- ZrTaGa (space group Fmmm): r2SCAN ε_2 at 3 eV excluding the intraband (Drude) term 16, ε_2 at 5 eV excluding the intraband (Drude) term 9.1
- PtNi4Ti (space group F-43m, no. 216): r2SCAN magnetic ordering (Curie) temperature 109 K, T_MFA 178 K, Curie–Weiss θ 178 K, bandwidth of spin-wave excitations 465 meV
- YbCaBr4 (space group Cmmm, no. 65): r2SCAN+rVV10 average Bader charge of Ca 1.57 e, average Bader charge of Yb 1.56 e, average Bader charge of Br -0.78 e
- NiWP (space group P-62m, no. 189): r2SCAN single-crystal elastic constant C11 414 GPa, single-crystal elastic constant C12 231 GPa, single-crystal elastic constant C13 211 GPa, single-crystal elastic constant C33 334 GPa, single-crystal elastic constant C44 101 GPa
- Ga3Pd12Ta (space group P4/mmm, no. 123): r2SCAN ε_2 at 0.5 eV excluding the intraband (Drude) term 48, ε_2 at 0.75 eV excluding the intraband (Drude) term 37, ε_2 at 1 eV excluding the intraband (Drude) term 27, ε_2 at 1.25 eV excluding the intraband (Drude) term 30, ε_2 at 1.5 eV excluding the intraband (Drude) term 38, ε_2 at 2 eV excluding the intraband (Drude) term 39
- Pu3CrK2O12 (space group C2/m, no. 12): r2SCAN shifted to the HSE06 gap zero-frequency electronic refractive index 2.35, optical permittivity ε_opt 5.53, real refractive index (589 nm) 2.95, zero-frequency electronic birefringence Δn(0) 0.142, Δn at 589 nm 0.478, direct absorption edge (α = 1 μm⁻¹) 2.08 eV
- HfO(SO4) (space group Pnma): r2SCAN number of 5d electrons per hafnium atom in filled states 1.7, occupied Hf 5d band centre relative to the VBM -3.81 eV, number of 3p electrons per sulfur atom in filled states 1.2, occupied S 3p band centre relative to the VBM -7.29 eV, number of 2p electrons per oxygen atom in filled states 4.9, occupied O 2p band centre relative to the VBM -3.46 eV
- Ir4TiLa2P3 (space group P-4m2, no. 115): r2SCAN minimum Ir–P interatomic distance 2.39 Å, minimum Ti–Ir interatomic distance 2.49 Å, minimum La–P interatomic distance 3.12 Å
- Na2GeO2(OH)2·5H2O (space group P21, no. 4): r2SCAN+rVV10 shifted to the HSE06 gap zero-frequency electronic refractive index 1.51, optical permittivity ε_opt 2.28, real refractive index (589 nm) 1.52, zero-frequency electronic birefringence Δn(0) 0.005, Δn at 589 nm 0.005, Abbe's number 66
- Sc3Mg13 (space group Amm2): r2SCAN calculated energy band gap 0.0 eV
- SnRu6Sc5 (space group Cmmm, no. 65): r2SCAN modulus of elasticity in shear 68.4 GPa, elastic modulus 180 GPa, negative ratio of transverse to axial strain 0.31, ρ 8.08 g/cm3, incompressibility K 161 GPa, Ranganathan–Ostoja-Starzewski anisotropy index 0.14
- PrB2C2 (space group P4/mbm, no. 127): r2SCAN reflection dip wavelength λ_dip 520 nm, reflectivity at the dip wavelength 19 %
- Ga4Zn3Mg2 (space group Fmmm, no. 69): r2SCAN L* (CIELAB colour) 94, a* 1, CIELAB b* -1, C* 1
- GaAu4Mg2Ca (space group R-3m, no. 166): r2SCAN resistivity × MFP, worst axis 14.3 ×10⁻¹⁶ Ω m²
- Bi2Cu2HfO4S2 (space group I4/mmm): r2SCAN shifted to the HSE06 gap zero-frequency electronic refractive index 2.91, optical permittivity ε_opt 8.46, real refractive index (589 nm) 3.25, zero-frequency electronic birefringence Δn(0) 0.026, Δn at 589 nm 0.026, direct absorption edge (α = 1 μm⁻¹) 1.80 eV
- CoNdGe2 (space group Cmcm, no. 63): r2SCAN zz component of the Co electric-field-gradient tensor in its principal axis system -1.22 ×10²¹ V/m², (V_xx − V_yy)/V_zz at the Co site 0.62, Co quadrupolar coupling magnitude 12.4 MHz, Co NQR frequency ν_NQR (highest line) 2.54 MHz
- CrMn2Te4 (space group Imma, no. 74): r2SCAN+rVV10 plasma energy 2.73 eV, Fermi-surface rms average of v_F 4.61 ×10⁵ m/s, λ × ρ_0 33.3 ×10⁻¹⁶ Ω m², lowest plasma frequency ω_p 2.55 eV, maximum plasma energy ħω_p 2.95 eV, ρλ product along the best axis 28.5 ×10⁻¹⁶ Ω m²
- RbInH2 (space group Pnma): r2SCAN r2SCAN band gap without spin-orbit coupling 1.70 eV
- Ga8ZnMg2 (space group P4/mmm, no. 123): r2SCAN incompressibility 60 GPa
- Sn2V3Ti3 (space group Pmm2, no. 25): r2SCAN Ti 3d PDOS at E_F (states/eV/Ti atom) 1.15, V 3d PDOS at E_F (states/eV/V atom) 0.80, Sn 5s PDOS at E_F (states/eV/Sn atom) 0.012, Sn 5p PDOS at E_F (states/eV/Sn atom) 0.14
- CH3LaO7S (space group P43, no. 78): r2SCAN+rVV10 m* of holes parallel to the (001) plane 9.0 m0, hole effective mass along c 3.0 m0
- BaSrYBiO6 (space group P222): r2SCAN number of 6p electrons per bismuth atom in filled states 1.1, occupied Bi 6p band centre relative to the VBM -3.55 eV, number of 2p electrons per oxygen atom in filled states 5.1, occupied O 2p band centre relative to the VBM -1.39 eV
- Ga3RhCa4 (space group Pmm2, no. 25): r2SCAN ΔH_f -0.5 eV atom⁻¹
- CuMo6Te6 (space group C2): r2SCAN+rVV10 plasma energy 1.41 eV, Fermi-surface rms average of v_F 2.42 ×10⁵ m/s, λ × ρ_0 67.8 ×10⁻¹⁶ Ω m², lowest plasma frequency ω_p 1.08 eV, maximum plasma energy ħω_p 1.75 eV, ρλ product along the best axis 53.2 ×10⁻¹⁶ Ω m²